wurtzite AlN with Zn on 16.7% of the cation sites and Si on 16.7% of the cation sites, (0001) film at +2% biaxial strain, one quasi-random Al32Zn8Si8N48 cell by LDA (remark: not checked against measurements) → static permittivity perpendicular to c (at fixed strain) 9.33, static permittivity along c (at fixed strain) 10.45
wurtzite-structure ZnO with 4.17% of its cation sites occupied by Sr, zero stress, one Zn₄₆Sr₂O₄₈ special quasirandom structure (SQS) by HSE06 (remark: not checked against measurements) → static permittivity perpendicular to c (at fixed strain) 8.22, static permittivity along c (at fixed strain) 9.22
wurtzite-structure Al₀.₆₇Sc₀.₃₃N with 16.7% of its cation sites occupied by Y, (0001) thin film under -1% biaxial strain, one quasirandom Al₂₄Sc₁₆Y₈N₄₈ supercell by r²SCAN (remark: not checked against measurements) → static permittivity perpendicular to c (at fixed strain) 10.57, static permittivity along c (at fixed strain) 14.70
w-Al₀.₆₇Sc₀.₃₃N with Mg at 12.5% of the metal sites and charge-balancing vacancies at 4.17% of the N sites, zero stress, one Al₂₆Sc₁₆Mg₆N₄₆ special quasirandom structure (SQS) by HSE06 → static permittivity perpendicular to c (at fixed strain) 9.56, static permittivity along c (at fixed strain) 14.58
wurtzite-structure ZnO with 25% of its cation sites occupied by Be, zero stress, one Zn₃₆Be₁₂O₄₈ special quasirandom structure (SQS) by r²SCAN (remark: not checked against measurements) → static permittivity perpendicular to c (at fixed strain) 8.67, static permittivity along c (at fixed strain) 10.00
wurtzite GaN with Mg on 25% of the cation sites and Si on 25% of the cation sites, stress-free, one quasi-random Ga24Mg12Si12N48 cell by r²SCAN (remark: not checked against measurements) → static permittivity perpendicular to c (at fixed strain) 9.44, static permittivity along c (at fixed strain) 10.29
wurtzite-structure AlN with 4.17% of its cation sites occupied by Yb, zero stress, one Al₄₆Yb₂N₄₈ special quasirandom structure (SQS) by r²SCAN+rVV10 → static permittivity perpendicular to c (at fixed strain) 8.00, static permittivity along c (at fixed strain) 9.51
wurtzite-structure GaN with 33.3% of its cation sites occupied by In, (0001) thin film under +2% biaxial strain, one quasirandom Ga₃₂In₁₆N₄₈ supercell by LDA (remark: not checked against measurements) → static permittivity perpendicular to c (at fixed strain) 11.72, static permittivity along c (at fixed strain) 12.60
wurtzite-structure Ga₀.₇₅Sc₀.₂₅N with 8.33% of its cation sites occupied by Lu, zero stress, one Ga₃₂Sc₁₂Lu₄N₄₈ special quasirandom structure (SQS) by LDA (remark: not checked against measurements) → static permittivity perpendicular to c (at fixed strain) 10.93, static permittivity along c (at fixed strain) 13.91
wurtzite AlN with Sr on 8.33% of the cation sites and Sn on 8.33% of the cation sites, stress-free, one quasi-random Al40Sr4Sn4N48 cell by PBEsol → static permittivity perpendicular to c (at fixed strain) 9.51, static permittivity along c (at fixed strain) 11.73
Li/Sc co-substituted wurtzite ZnO with cation-site fractions of 8.33% Li and 8.33% Sc, zero stress, one Zn₄₀Li₄Sc₄O₄₈ special quasirandom structure (SQS) by HSE06 (remark: not checked against measurements) → static permittivity perpendicular to c (at fixed strain) 8.29, static permittivity along c (at fixed strain) 10.49
wurtzite-structure AlN with 4.17% of its cation sites occupied by Lu, zero stress, one Al₄₆Lu₂N₄₈ special quasirandom structure (SQS) by r²SCAN+rVV10 → static permittivity perpendicular to c (at fixed strain) 7.97, static permittivity along c (at fixed strain) 9.47